Computed values

| Formula | Case | Theory | Remark | Result |
|---|---|---|---|---|
| amorphous SiO2 with 4.1 OH per nm² | Mo atom (in Cl2Mo; bonded to 2 Cl, and to 3 O of the surface) of the adsorbed product of the step O-H* + (O)2MoCl3* → (O)3MoCl2* + HCl (earlier: MoCl5 binds at O-H and loses Cl as HCl, then the grafted group loses Cl as HCl to another O-H), coverage 0.69 per nm² | HSE06 ΔSCF on r²SCAN+rVV10 geometries | not checked against measurements; one small patch, and a learned potential made the glass; the surface is metastable, as it has a lower form; the product may have lower forms; about the mean of a spin-split line; functionals disagree widely; less sure for a transition metal in a compound | Mo 3d5/2 chemical shift relative to Mo bonded to 6 C in gas-phase hexacarbonylmolybdenum(0) 4.37 eV |
| amorphous InGaZnO4 bearing 6.9 OH groups per square nanometer | Mo atom (in F4HMoO; bonded to 4 F and O, and to 2 O of the surface) of the adsorbed product of the step O-MoF5* + H2O → O-MoF4(OH)* + HF (earlier: MoF6 binds at O-H and loses F as HF), adsorbed at an areal density of 0.86/nm² | HSE06 ΔSCF on r²SCAN+rVV10 geometries | not checked against measurements; one small patch, and a learned potential made the glass; the surface is metastable, as it has a lower form; the product may have lower forms; less sure, as electrons probably drifted into a level that the hole pulls down; less sure for a transition metal in a compound | Mo 3d5/2 binding energy shift relative to Mo bonded to 6 F in gas-phase MoF6 -4.82 eV |